Simulation summary

Crystal	Symmetry	System	Theory	Lower of the electron and hole barriers from rutile TiO2 at the HSE06 level [eV]	CBO with respect to rutile TiO2 (HSE06, lowest-energy surface) [eV]	Energy barrier for hole transfer from rutile-phase TiO2 calculated with HSE06 [eV]
copper zirconium bromide Cu2ZrBr6	R-3	(11-26) surface	band alignment (HSE06, as a correction to r2SCAN+rVV10)	-1.36	0.52	-1.36